DFT results

1. surface reaction CH₃CH₂OH* → CH₃CHOH* + H* over Ru(0001) in the presence of 2.5 adsorbed acac groups per nm², 1.59 nm² cell, acac: acetylacetonate: rev-vdW-DF2 (remark: this method missed its lab check on clean surfaces' barriers; the clean surface's cell may differ in width) change in transition-state energy from the clean surface, with both energies relative to the gas 0.21 eV
2. reaction MoCp2Cl2* → Mo(cyclo[CCHCHCHCH])CpCl2* + H* on Mo(110) precovered with 11.4 Si per nm², slab cell with a surface area of 1.75 nm²: r2SCAN+rVV10//rev-vdW-DF2 (remark: the same calculation in rev-vdW-DF2 missed its lab check on clean surfaces' barriers; the surface itself rearranges; it binds differently on the clean surface) change in transition-state energy from the clean surface, with both energies relative to the gas 2.61 eV